According to DFT-PBEsol, LiSmS2 in R-3m (remark: 4f levels left out) has a calculated energy band gap of 1.55 eV. At the r2SCAN+D4 level, As2P12Se6 in P1 shows a calculated energy band gap of 1.59 eV.